Computed values

When PbMgSe₂ [R3̄m] (P = 1 GPa) is calculated with GGA-PBEsol, the volume per atom is 23.9 Å³/atom.
We ran GGA-PBE on BaHgPb [C2/m] (ε_biax = +1.5% in the (001) plane) and found that its volume per atom is 35.6 Å³/atom.
When Sn₂GeSiO₈ [C2/m] is calculated with r²SCAN, the volume per atom is 10.3 Å³/atom.
We ran WC on ScInN₂ [R3̄m] and found that its volume per atom is 11.8 Å³/atom.
When L10 FePd is calculated with SevenNet-0 (machine-learned potential), the volume per atom is 13.8 Å³/atom.
We ran GGA-PBE on InBNSb [Cm] and found that its volume per atom is 20.1 Å³/atom.
When WMoGe2Si2 [Amm2] (+0.5% biaxial strain in the (001) plane) is calculated with GGA-PBE, the volume per atom is 14.6 Å³/atom.
When Ce₂RuFeSi₂ [P4̄m2] is calculated with PET-OMat-S (machine-learned potential), the volume per atom is 19.1 Å³/atom.